Calculated properties

r²SCAN predicts that the (0001) surface of Pt3Te2 (R32) (10.6 Å film) has a vacuum work function of 5.20 eV.
GGA-PBEsol gives a (101) slab of Ag1 Au1 Zr4 (P4/mmm, #123) (12.5 Å film) a vacuum work function of 3.40 eV.